Calculated properties

compound  case  theory  remark  Arrhenius activation energy of desorption of the gaseous product (250 °C) [eV]  log10 of the rate constant of desorption of the gaseous product in s⁻¹ (250 °C)
a-SiO₂ (4.1 OH/nm²)  reaction OH* + HCOOH → O2CH* + H2O, in-plane cell area 1.45 nm², pressure of the gas 10 Pa  transition-state theory on rev-vdW-DF2//r2SCAN+rVV10  not checked against measurements; one patch of a glass that a learned potential made; other bonds change too; the slab has a lower form; with estimated vibrations  0.43  11.6